DFT results

r2SCAN+rVV10 predicts that LiScTe2 in #166 has a density of 4.95 g/cm3, an energy relative to competing phases of 16 meV/atom and a cohesive energy E_c of 4.09 eV/atom.

r2SCAN+U+rVV10 predicts that MnCl2 in Pnnm has a density of 3.16 g/cm3 and an energy relative to competing phases of 7 meV/atom. Experiment gives MnCl2 (C19, R-3m) a density of 2.977 g/cm³.

r²SCAN gives CaPd2 in #194 a density of 7.44 g/cm3, a cohesive energy E_c of 4.12 eV/atom and a DOS at the Fermi level of 0.31 per eV per atom.

r²SCAN predicts that Ti2CoNi in Fm-3m (no spin) has a density of 6.77 g/cm3, a cohesive energy E_c of 4.98 eV/atom and a DOS at the Fermi level of 1.179 per eV per atom.